Computed values

Calculations on the complex formed by a Cu-on-Zn substitution and a Zn vacancy (Cu_{Zn}–V_{Zn}) in B4 ZnO (charge 0, spin 3/2, about C1 symmetry, nucleus: Zn with 4 O at 1.94 to 2.00 Å, 5.63 Å from the atom with the most spin) with HSE06 (remark: sensitive to the k-mesh; the isotropic part lacks core polarization) yield an isotropic part of the zinc-67 hyperfine coupling of -5.99 MHz and a ⁶⁷Zn dipolar hyperfine coupling T (A∥ = a_iso + 2T) of -0.55 MHz.